When an ordered monolayer of the phosphonic acid C4H11O3P (R-PO(OH)2 → RPO3H* + ½ H2, R = butyl) on bare TiC(100) surface (3.06 molecules per nm², 2 per cell) is calculated with rev-vdW-DF2, the no. of gauche bonds in tails is 0 per cell, the average number of bonds between adsorbate and surface, N_b is 2 per molecule and the average adsorbate–substrate bond length d(O–Ti) is 2.06 Å.

When Pd substituting for Sr (PdSr) in cubic SrTiO3 (Pm-3m, #221) is calculated with r²SCAN with HSE06 band edges, the maximum stable charge state, q_max is 2 e and the lowest value of q among the stable charge states is -2 e.

We ran HISS on an Al vacancy near the interface of SiO2 on the polar faces of Al0.25Ga0.75N (3.9 Å into the Al0.25Ga0.75N from interface 2, the N face, (000-1), of Al0.25Ga0.75N against SiO2, at a site bonded to 4 N) (remark: one site in one model; not converged with the cell's size; the same calculation in HSE06 missed its lab check) and found that its defect effective U parameter centered on charge state -1 is -0.03 eV.

When thermal ALD of Rh on Rh(100) from [RhCl(PF3)2]2, then O2, then H2 (doses: 10 Pa for 2 s then 100 Pa for 10 s then 100 Pa for 10 s, with 5 s purges) is calculated with a mean-field microkinetic model on RPBE//rev-vdW-DF2 (worse than guessing on published processes) (remark: this model missed its lab check; saturation is unsure, as dense layers rebuild the surface; unlimited, CVD-like growth from an endless supply of gas; the outcome rests on a by-product's vapour pressure, which is very unsure), the net Rh deposition per ALD cycle at 400 °C is 10 atoms/nm².